Computed values

scalar-relativistic r²SCAN predicts that an isolated neutral Kr–Sn atom pair (μ < 0 if Sn is δ−, lowest-energy electronic solution found) has a net electric dipole at a pair distance of 2.2 Å of -3.62 D, a net electric dipole at a pair distance of 2.4 Å of -2.98 D, a net electric dipole at a pair distance of 2.6 Å of -2.39 D, a net electric dipole at a pair distance of 2.8 Å of -1.86 D, a net electric dipole at a pair distance of 3 Å of -1.42 D and a net electric dipole at a pair distance of 3.25 Å of -0.99 D.
ωB97M-V without VV10//ωB97X-D3(BJ) gives gaseous SeBr2 (name: selenium dibromide) a magnitude of the dipole moment of 0.72 D.
scalar-relativistic r²SCAN gives an isolated neutral B–Co atom pair (μ < 0 if Co is δ−, lowest-energy electronic solution found) a net electric dipole at a pair distance of 0.8 Å of 0.60 D, a net electric dipole at a pair distance of 0.9 Å of 1.80 D, a net electric dipole at a pair distance of 1 Å of 2.43 D, a net electric dipole at a pair distance of 1.1 Å of 2.79 D, a net electric dipole at a pair distance of 1.2 Å of 3.06 D and a net electric dipole at a pair distance of 1.3 Å of 0.94 D.
scalar-relativistic r²SCAN predicts that an isolated neutral Ne–Kr atom pair (μ < 0 if Kr is δ−, lowest-energy electronic solution found) has a net electric dipole at a pair distance of 1 Å of -0.39 D, a net electric dipole at a pair distance of 1.1 Å of -0.94 D, a net electric dipole at a pair distance of 1.2 Å of -1.63 D, a net electric dipole at a pair distance of 1.3 Å of -2.36 D, a net electric dipole at a pair distance of 1.4 Å of -2.75 D and a net electric dipole at a pair distance of 1.5 Å of -2.59 D.
scalar-relativistic r²SCAN gives an isolated neutral Sn–Te atom pair (μ < 0 if Te is δ−, lowest-energy electronic solution found) a net electric dipole at a pair distance of 0.8 Å of -0.38 D, a net electric dipole at a pair distance of 0.9 Å of 0.13 D, a net electric dipole at a pair distance of 1 Å of 0.76 D, a net electric dipole at a pair distance of 1.1 Å of 1.07 D, a net electric dipole at a pair distance of 1.2 Å of 1.17 D and a net electric dipole at a pair distance of 1.3 Å of 1.16 D.
ωB97X-D3(BJ) gives gaseous HOSiH2OSiH2OSiH2F a permanent electric dipole moment (μ) of 1.22 D.
ωB97X-D3(BJ) gives gaseous Nb((CH3)3CNH)(N(CH3)2)3(NH2) a permanent electric dipole moment (μ) of 0.64 D.
scalar-relativistic r²SCAN gives an isolated neutral Rb–Tl atom pair (μ < 0 if Tl is δ−, lowest-energy electronic solution found) a net electric dipole at a pair distance of 1.4 Å of -6.53 D, a net electric dipole at a pair distance of 1.5 Å of -6.85 D, a net electric dipole at a pair distance of 1.6 Å of -7.08 D, a net electric dipole at a pair distance of 1.8 Å of -7.29 D, a net electric dipole at a pair distance of 2 Å of -7.36 D and a net electric dipole at a pair distance of 2.2 Å of -7.46 D.